{"compound": "CuAu-I Ga0.5Al0.5As", "system": "-1.2% strain applied along the [001] axis", "method": "SevenNet-l3i5 (machine-learned potential)", "strain energy per atom [meV/atom]": 0.555, "uniaxial stress (tension positive) [GPa]": -0.616}
{"compound": "ordered Si0.5Ge0.25Sn0.25", "space_group": "Pmm2, #25", "system": "+0.75% (001) biaxial strain", "method": "rev-vdW-DF2", "strain energy per atom [meV/atom]": 1.000, "average in-plane stress (tensile positive) [GPa]": 0.843}